DFT results

Formula & Case & Method & Remark & Quadrupole coupling C_Q of ⁷¹Ga [MHz] & Field-gradient asymmetry η \\
\hline
amorphous In-Ga-Zn oxide (In:Ga:Zn = 1:4:1) & Ga atom (neighbours O at 1.86, 1.86, 1.96, 1.97 and 1.99 Å; nearest metal Zn at 2.87 Å; 3.83 Å from the defect) at an O vacancy (charge +2; the missing O was bonded to 2 Ga and 1 Zn; nearest metals Ga at 2.2 Å, Zn at 2.5 Å, Ga at 2.9 Å, Ga at 3.0 Å and Ga at 3.2 Å) & LAK on r2SCAN geometries & such values missed their lab check; a learned potential made the glass; includes a lasting rearrangement of the glass & -14.4 & 0.67 \\